m-zirconium dioxide, Si–C defect pair (SiZr–CO), charge -1, spin 1/2, on the O site with 4 Zr at a mean 2.21 Å, about C1 symmetry, nucleus: Zr with 6 O at 2.03 to 2.35 Å and 1 C at 2.35 Å, 2.35 Å from the atom with the most spin by HSE06 (remark: this charge is never the stable one; the isotropic part is numerically unsure by about 3 MHz; the isotropic part lacks core polarization) -> principal ⁹¹Zr hyperfine value (smallest in size) -5.86 MHz, principal ⁹¹Zr hyperfine value (middle in size) -7.73 MHz, principal ⁹¹Zr hyperfine value (largest in size) -17.4 MHz
HfZrO4 (space group Pc), F on O's site next to W on Hf's site, polar orthorhombic phase, Hf and Zr in alternate (001) planes, charge -1, spin 1, on the O site with 2 Hf and 1 Zr at a mean 2.11 Å, about C1 symmetry, nucleus: Zr with 7 O at 2.07 to 2.34 Å and 1 W at 2.81 Å, 2.81 Å from the atom with the most spin by HSE06 (remark: hardly checked against measurements for such a metal; the isotropic part is numerically unsure by about 3 MHz; the isotropic part lacks core polarization) -> principal ⁹¹Zr hyperfine value (smallest in size) -0.28 MHz, principal ⁹¹Zr hyperfine value (middle in size) -2.37 MHz, principal ⁹¹Zr hyperfine value (largest in size) 4.17 MHz